Computed values

Compound & Symmetry & Case & Method & Remark & Result & measured \\
\hline
Pt₃Ge₄ & No. 166 & C interstitial defect & DFT (r2SCAN) & with the framework broken & binding energy of a single interstitial C atom -2.89 eV & - \\
Nb2Co3Ge & P63/mmc & - & r2SCAN+rVV10 & - & bulk modulus 203 GPa & - \\
Na₂GeO₃ & No. 36 & - & r2SCAN+rVV10 & - & ΔHf -2.0 eV atom⁻¹ & - \\
Ga₃Cu₂Sr & No. 191 & - & DFT (r2SCAN) & - & mean atomic volume 18 Å3/atom & - \\
TiHfP & No. 62 & - & DFT (r2SCAN) & - & modulus of elasticity in shear 101 GPa; Young modulus 252 GPa & - \\
AgAlGeSe4 & I-4 & - & DD-RSH-CAM with spin-orbit coupling & - & calculated bandgap 2.8 eV & AgAlGeSe4 (phase not stated): optical gap = 2.02 eV (298 K) \\
GdRhAl & Pnma & - & DFT (r2SCAN) & the magnetic order is undecided & net spin moment 0.0 μB per atom & - \\
AlZnAsSe & No. 160 & Cl atom occupying a Se lattice site & the study of a defect (r2SCAN, against HSE06's band edges) & - & defect formation energy at mid-gap under the most favorable growth conditions 0.64 eV & - \\
Al₁₈Zr₁₈C₃₀Cl & No. 157 & ISPIN = 1 & DFT (r2SCAN) & - & density 4.66 g/cm^3; energy of cohesion 6.55 eV atom⁻¹; N(EF) 0.124 per eV per atom & - \\
C₁₈F₁₆ & No. 2 & - & hybrid DFT (HSE06) & - & calculated minimum vertical gap between the valence and conduction bands 3.53 eV & - \\
Sc₅Te₆ & No. 12 & - & r2SCAN+rVV10 & - & particle elongation (Gibbs–Wulff construction) 1.01; Wulff shape flatness 1.01; percentage of total facet area from the dominant form in the equilibrium morphology 61 %; weighted surface energy γ̄ (Wulff shape) 0.53 J m-2; formation energy at a particle size of 5 nm -1.286 eV atom⁻¹; Wadell sphericity of the Wulff polyhedron 0.83 & - \\
Hf2Si & I4/mcm & (211) surface & DFT (LDA) & - & work function Φ 4.4 eV & - \\
GaZn₂CuTe₄(102) surface & No. 121 & - & the study of adsorption in HSE06+D4 (starting from r2SCAN's structures) & - & energy of adsorption of CO from the D4-corrected HSE06 hybrid functional -0.66 eV & - \\
Al₂Co₃Mn(110) surface & No. 123 & - & PET-MAD, on structures that it relaxed and DFT didn't & on (110), next to Co and Mn & MLIP activation barrier Ea for dissociation of adsorbed N₂ at MLIP-optimized geometries 0.55 eV; N₂ dissociation TS energy from a machine-learning potential on structures it optimized -0.529 eV & - \\
MAX-phase InZr₂N & - & - & DFT (LDA) & - & net spin moment 0.0 μB per atom & - \\
Ca2CdSe3 & Cc & - & r2SCAN+rVV10 & - & mean atomic volume 33 Å3/atom & - \\
ZrCuGa & P63/mmc & (10-13) surface & DFT (r2SCAN) & - & specific surface energy 1.7 J m-2 & - \\
ZrHf₃N₂ & No. 12 & - & DFT (r2SCAN) & - & bulk modulus 179 GPa & - \\
SnIn₂S & No. 122 & H interstitial defect & a hydrogen-like model (on r2SCAN+rVV10's band mass) & a hydrogen-like estimate & ionization energy of the deepest defect level, measured from the nearer band edge 0.00 eV; donor CTL below the CB minimum 0.00 eV & - \\
PaTlO₃ & No. 221 & - & DFT (r2SCAN) & - & electron density-of-states effective mass 4.85 m_0; hole DOS mass 1.79 m_0; closest approach in energy of the next band to the lowest conduction band in the vicinity of the CBM 0.31 eV; electron effective mass in the lightest direction 2.60 m_0; electron effective mass in the heaviest direction 2.60 m_0; energy separation between the CBM and the opposite-spin conduction band edge 0.00 eV & - \\
AlBaH₅ & No. 33 & - & DFT (r2SCAN) & - & bulk modulus 40 GPa & - \\
AlMoSi(112̄1) surface & No. 153 & - & PET-MAD, on structures that it relaxed and DFT didn't & on (11−21), O next to Al, H to Mo and Si & dissociative adsorption energy of H₂O with fragments on neighboring sites, relaxed and evaluated with a machine-learned potential -1.39 eV & - \\
Rb₂TeO₃ & No. 12 & - & DFT (r2SCAN) & - & net spin moment 0.0 μB per atom & - \\
In₂MgSiN₄ & No. 121 & - & DFT (r2SCAN) & - & net spin moment 0.0 μB per atom & - \\
Y2Ni12Sb7 & P-6 & (12-30) surface, no spin & DFT (r2SCAN) & perhaps lowered by a distortion & specific surface energy 1.0 J m-2 & - \\
TiGeO4 & Cmmm & (100) surface & HSE06, as a correction to r2SCAN & - & E_vac − E_VBM (HSE06) 8.63 eV; electron affinity (EA) from the HSE06 hybrid functional 5.73 eV & - \\
AlCa₂Ge₂(010) surface & No. 72 & - & DFT (r2SCAN) & - & r2SCAN molecular adsorption energy of NH₃ -0.83 eV & - \\
TiCu₂Te₃(100) surface & No. 12 & - & DFT (r2SCAN) & - & r2SCAN molecular adsorption energy of NH₃ -0.75 eV & - \\
Zr5N2 & C2/c & - & DFT-PBEsol & - & ΔHf -1.2 eV atom⁻¹ & - \\
In₃MgK & No. 119 & - & DFT (r2SCAN) & - & density 4.64 g/cm^3; ΔE vs. competing phases 21 meV/atom; energy of cohesion 2.17 eV atom⁻¹; N(EF) 0.41 per eV per atom & - \\
V₂BaO₆ & No. 21 & - & HSEsol & - & mean atomic volume 15 Å3/atom & - \\
ZnNi₂Ba₂(0001) surface & No. 166 & - & DFT (r2SCAN) & - & specific surface energy 0.2 J m-2 & - \\